Computed values

- clean InN(11-20), reaction InCH3(g) → InCH3* (adsorption of a growth species), 1.40 nm² cell: HSE06-D3(BJ)//r2SCAN+rVV10 (remark: not checked against measurements) adsorption energy (negative if bound) -2.48 eV
- H-covered Si(110) surface, apart from the reacting sites, reaction Si3H8(g) → SiH(SiH3)2* + H* (dissociative adsorption) at two top atoms that face each other across a trough (bare Si and bare Si), 1.25 nm² slab cell: r2SCAN+rVV10 (remark: the saddle may be that of another motion) Si-Si distance at the transition state (a bond that the reaction forms) 3.48 Å, H-Si distance at the transition state (a bond that the reaction forms) 1.71 Å, Si-H distance at the transition state (a bond that the reaction breaks) 1.63 Å, lower bound on the transition state's imaginary frequency 49 cm-1
- parallel bilayer of CdI2-type CaBr2 in AbC CaB stacking, sites labeled bottom to top, uppercase for anions and lowercase for cations: r2SCAN+rVV10 (remark: not checked against measurements) energy relative to AbC AbC stacking 60.97 meV per unit cell, interlayer spacing between the facing atomic planes 3.897 Å
- amorphous indium gallium zinc oxide with an atomic ratio of In:Ga:Zn = 5:1:6, O atom (of those within 4 Å) whose 1s level changes most at an O vacancy holding one H (charge +1): LAK ΔSCF on r2SCAN geometries (remark: not checked against measurements; a learned potential made the glass; some sites include a lasting rearrangement of the glass) scatter (1σ) of the core-level O 1s binding-energy shift (over 21 sites) 0.41 eV
- chlorine-passivated Si0.5Ge0.5(100)-2×1 surface with a single Cl bonded to every dimer atom, etch step (*Si)2(*SiCl)GeCl + H(g) → (*Si)(*SiCl)GeHCl + *Si• (H• breaking the Ge-Si back bond, from the Ge side), reacting Ge (initial bonds Cl 2.16, Si 2.40, Si 2.41, Si 2.46 Å, 2.41 Å bond broken), 1.22 nm² cell area: HSE06-D3(BJ)//r2SCAN+rVV10 (remark: not checked against measurements; one random arrangement of the alloy; the product isn't quite the equation's) reaction energy (from the separated reactants to the product, at the best site found) -0.71 eV
- surface-fluorinated wurtzite ZnO(10-10), θ(F) = 11.9 nm⁻², ligand transfer F* + Htfac → tfac* + HF (tfac = trifluoroacetylacetonate), which hands tfac to a top Zn atom (originally bonded to 4 F and 1 O), lateral cell area of 1.34 nm²: transition-state theory on r2SCAN+rVV10 (remark: this method missed its lab check on barriers; a higher saddle may lie on the way; the barrier may be largely the molecule's release from another site; the products lie above the transition state; the surface is metastable, as it has a lower form) log10 of the rate constant of crossing the barrier in s⁻¹ (from the adsorbed state, 150 °C) 6.8, log10 of the rate constant of crossing the barrier in s⁻¹ (from the adsorbed state, 250 °C) 7.8, log10 of the rate constant of crossing the barrier in s⁻¹ (from the adsorbed state, 350 °C) 8.5
- molybdenum (110) with 0.5 monolayer of adsorbed oxygen in threefold hollow sites, forming a (2×1) superstructure, one impact of a neutral 25 eV Kr atom, incident along the normal, on a line that passes 0.97 Å from Mo 0.1 Å below the top and 1.70 Å from Mo at the top, slab at 0 K, at the moment of the greatest force on the projectile: r2SCAN+rVV10 on r2SCAN geometries (remark: not checked against measurements; one trajectory, not a mean) potential energy (relative to the slab at rest and the projectile far away) 12.15 eV
- dissociation of adsorbed CH2C(OH)CHCO into adsorbed CH2C(O)CHCO and H on Rh(100): non-spin-polarized r2SCAN+rVV10//rev-vdW-DF2 (remark: the same calculation in rev-vdW-DF2 missed its lab check; these minima needn't be the lowest) forward barrier from the local minimum just before the transition state 0.496 eV, reverse barrier from the local minimum just after the transition state 1.154 eV
- Ge-doped AlSb (F-43m, 5.4×10²⁰ cm⁻³, 3.12% of Al sites substituted), neutral dopants in a periodic supercell, lattice constants fixed at the undoped r2SCAN+rVV10 values, without SOC: LAK on r2SCAN geometries (remark: not checked against measurements; one dopant per cell can't show mixed charge states) number of free carriers per dopant in the host's bands 0.00
- adsorbed Rh2 cluster on an α-cristobalite SiO2(101) slab with areal densities of 2.4 nm⁻² for OSi(CH3)3 and 2.4 nm⁻² for OH, lowest-energy 2D structure, lying flat: r2SCAN+rVV10 (remark: may include a change of the surface itself; an atom lies within the surface) net Bader charge on the cluster 0.13 e, adhesion energy against the free cluster frozen in this shape (positive if bound) 2.59 eV
- 4H-SiC [P6_3mc], Ti_Si–Si_C center, 4H polytype, charge +1, spin 1/2, on the quasi-cubic site of C and the quasi-cubic site of Si, about C3v symmetry, nucleus: Ti with 4 C at 1.97 to 2.16 Å and 4 Si at 2.49 to 2.57 Å, part of the defect, 2.49 Å from the atom with the most spin: DD-PBE0 on HSE06 geometries (remark: not checked against measurements) quadrupole coupling eQVzz/h of ⁴⁷Ti 25.8 MHz
- Ti2AlC [P6_3/mmc], point defect Ga_C: RPBE on r2SCAN geometries (remark: not checked against measurements) solution energy (against bulk Ga and diamond) 4.83 eV